With HSE06 on r2SCAN+rVV10 geometries, we obtain for the 180° domain wall parallel to (21-30) in ZnO (wurtzite, P6_3mc) (kinked IDB*, kink spacing 2½ cells, migrating by kink motion, +3% biaxial strain perpendicular to the polar axis) (remark: not checked against measurements) a DW energy of 135.9 mJ/m² and a domain-wall motion barrier per unit wall area of 56.9 mJ/m².

Calculations on the 180° domain wall parallel to (10-10) in ZnSe (wurtzite, P6_3mc) (zigzag inversion domain boundary IDB*) with PBEsol (remark: not checked against measurements) yield a DW energy of 134.2 mJ/m², a domain-wall motion barrier per unit wall area of 241.2 mJ/m² and a ΔP (across the wall) of 116.8 μC/cm2.

Calculations on the 180° domain wall parallel to (10-10) in BN (wurtzite, P6_3mc) (IDB*, zigzag orientation, biaxial strain ε = -2% in the plane normal to [0001]) with r2SCAN (remark: not checked against measurements) yield a DW energy of 883.6 mJ/m² and a ΔP (across the wall) of 439.2 μC/cm2.

Calculations on the 180° domain wall on (11-20) in R3c LiNb0.500Ta0.500O3 (the Y wall, one random arrangement of 220 sites) with r2SCAN+rVV10 (remark: not checked against measurements) yield a DW energy of 125 mJ/m² and a mean DW migration barrier, planar wall, per step of 31 mJ/m².

Calculations on the 180° domain wall on (10-10) in wurtzite Al0.741Mg0.130Zr0.130N (the zigzag inversion boundary IDB*, one random arrangement of 216 sites) with r2SCAN+rVV10 (remark: not checked against measurements) yield a DW energy of 170 mJ/m² and a mean DW migration barrier, planar wall, per step of 339 mJ/m².

Calculations on an (010)-oriented 180° domain boundary in polar orthorhombic Hf0.917Y0.042Nb0.042O2, space group Pca2_1 (tetragonal mode unchanged in sign across the wall, no offset between polar layers, one random occupation of a 216-site cell) with r2SCAN+rVV10 (remark: not checked against measurements; the walls aren't all flat) yield a DW energy of 385 mJ/m² and a mean barrier for the wall to move one step, held flat (with oxygen staying in its cation tetrahedron) of 90 mJ/m².

Calculations on the 180° domain wall on (010) in polar orthorhombic (Pca21) Hf0.5Zr0.5O2 (with the tetragonal pattern kept and the polar layers in register, cations ordered in planes that alternate along c, at -3% biaxial strain across the polar axis) with HSE06 on r2SCAN+rVV10 geometries (remark: not checked against measurements) yield a DW energy of 397.2 mJ/m² and a barrier for rigid one-step wall motion, O staying in its cation tetrahedron of 42.3 mJ/m².

Calculations on the 180° domain wall parallel to (11-20) in AlP (wurtzite, P6_3mc) (armchair-type inversion domain boundary, (0001) biaxial strain -3%) with HSE06 on r2SCAN+rVV10 geometries (remark: not checked against measurements) yield a DW energy of 288 mJ/m² and a domain-wall motion barrier per unit wall area of 295.2 mJ/m².